{"compound": "Ag2SiSe3", "space_group": "Cc", "method": "r2SCAN meta-GGA", "modulus of rigidity [GPa]": 16, "Young's modulus E [GPa]": 42}
{"compound": "La2Al17", "space_group": "R-3m", "method": "r2SCAN meta-GGA", "modulus of rigidity [GPa]": 31, "Young's modulus E [GPa]": 83}
{"compound": "GdTiTaO6", "space_group": "P312", "method": "r2SCAN+U", "modulus of rigidity [GPa]": 74, "Young's modulus E [GPa]": 193}
{"compound": "Zn2VO4", "space_group": "Imma", "method": "r2SCAN meta-GGA", "modulus of rigidity [GPa]": 61, "Young's modulus E [GPa]": 166}
{"compound": "Y3Ru2Hg", "space_group": "P-3m1", "method": "r2SCAN+rVV10", "modulus of rigidity [GPa]": 34, "Young's modulus E [GPa]": 93}
{"compound": "Al2CS", "space_group": "I-42d", "method": "r2SCAN+rVV10", "modulus of rigidity [GPa]": 74, "Young's modulus E [GPa]": 186}
{"compound": "B2 PdCu", "method": "r2SCAN meta-GGA", "modulus of rigidity [GPa]": 50, "Young's modulus E [GPa]": 137}
{"compound": "KSrNb2O6F", "space_group": "Imma", "method": "r2SCAN meta-GGA", "modulus of rigidity [GPa]": 88, "Young's modulus E [GPa]": 219}